{"compound": "tetragonal Al₂Ir₂Co₂FeTi", "space_group": "P4̄m2", "method": "r2SCAN meta-GGA", "states at the Fermi level [per eV per atom]": 0.19}
{"compound": "orthorhombic PdRb₂I₃F", "space_group": "Amm2", "method": "r2SCAN+rVV10", "electron density of states mass [m_e]": 0.87, "effective density of conduction states at 300 K [per cm³]": 2e+19, "distance to the next conduction band [eV]": 3.50, "hole mass [m_e]": 1.6, "hole density of states mass [m_e]": 3.0, "effective density of valence states at 300 K [per cm³]": 1.3e+20}